DFT results

Compound, Space group, Case, Functional, Remark, Result
Al5 Co2 Cu4 In3, C2, -, PET-OMat-S (machine-learned potential), -, lowest q = 0 optical phonon frequency ν_opt (minus sign if imaginary) 38.18 1/cm
Mg2ScN, R-3m, on the lattice of Mg2InN, HSE, -, Hill-averaged shear modulus G_H 34.13 GPa; modulus of elasticity (Hill average) 88.64 GPa; stiffness matrix element C11 169.5 GPa; stiffness matrix element C12 43.17 GPa; stiffness matrix element C13 32.50 GPa; stiffness matrix element C33 117.5 GPa
Au2 Ni1, Cmmm, Cmmm order, WC, doubtful: it includes the strain energy of another functional's geometry, energy relative to the I4/mmm ordering 38.75 meV/atom
Ag1 Ga5 Ru4, P4/mmm, -, GGA-PBEsol, -, bulk modulus B 186 GPa
N1 Sn2 Zn1, P63/mmc, -, r²SCAN, -, stiffness matrix element C44 28.68 GPa; Poisson's ratio from the Hill-averaged bulk and shear moduli 0.358; longitudinal sound velocity v_l (polycrystalline) 3.570 km s⁻¹; transverse acoustic velocity v_T in polycrystalline form 1.680 km s⁻¹; Debye temperature (elastic) 215.0 K
L12 HfIr3, -, at 2 GPa, r²SCAN, -, density of states within about 0.2 eV of the Fermi energy 0.655 states/eV per atom; average v_F 5.118 10⁵ m/s; Hill-averaged shear modulus G_H 172.7 GPa; modulus of elasticity (Hill average) 436.8 GPa; stiffness matrix element C11 461.3 GPa; stiffness matrix element C12 234.1 GPa
In2 S1 Se1, P-6m2, -1% biaxial strain in the (0001) plane, rev-vdW-DF2, -, orientationally averaged effective hole mass (harmonic average) 0.199 mₑ; strain energy per atom 1.476 meV/atom; average in-plane stress (tensile positive) -0.828 GPa
Hf2V3Co, R-3m, at 5 GPa, SCAN+rVV10, -, theoretical VBM–CBM gap 0.0 eV
Co4 Ge1 Sn1, Pmc21, -, WC, -, density of states within about 0.4 eV of the Fermi energy 1.173 states/eV per atom; spin polarisation near the Fermi level -33.39 %; largest local spin magnetic moment μ_spin 0.798 μB
Ni3 Ti1, Pmmn, at 5 GPa, GGA-PBEsol, "doubtful: the average over energy may be far from the value at the Fermi level itself, and can even change the other way", density of states within about 0.2 eV of the Fermi energy 0.476 states/eV per atom
K2 Na1 P1, P63/mmc, -, r²SCAN, without LO-TO splitting, top zone-centre optical mode 190 1/cm
Nb2 Pd1 S6, C2/m, at 2 GPa, r²SCAN+D3(BJ), -, theoretical VBM–CBM gap 0.0 eV
UPdAl, P-62m, -, BEEF-vdW, doubtful: it includes the strain energy of another functional's geometry, enthalpy of formation -0.4 eV atom⁻¹
Rh1 Ru9, P-6m2, -, SevenNet-0 (machine-learned potential), -, bulk modulus B 283 GPa
Al2 Co1 Ni3, P4mm, -, r²SCAN, -, density of states within about 0.2 eV of the Fermi energy 0.516 states/eV per atom; spin polarisation near the Fermi level -15.19 %; largest local spin magnetic moment μ_spin 1.566 μB
GaBN2, P-6m2, at 2 GPa, HSE06+D3, -, length of lattice vector a 2.906 Å; unit cell dimension c 6.713 Å; density 3.673 g/cm3; average nearest-neighbor distance 1.678 Å; min. Ga–1NN distance 1.678 Å; longest center-to-vertex distance in the Ga coordination polyhedron 1.678 Å